## diamond cubic Si in Fd-3m, C on Si's site next to interstitial Cr, charge 0, spin 2, about Cs symmetry, nucleus: Si with 1 C at 1.94 Å, 3 Si at 2.33 to 2.48 Å and 1 Cr at 2.56 Å, 2.56 Å from the atom with the most spin, mean of 2 alike
DD-PBE0 on HSE06 geometries results
remark: the isotropic part lacks core polarization
isotropic hyperfine constant a(²⁹Si): 4.89 MHz
axial component b of the ²⁹Si hyperfine tensor (A∥ = a + 2b): -0.81 MHz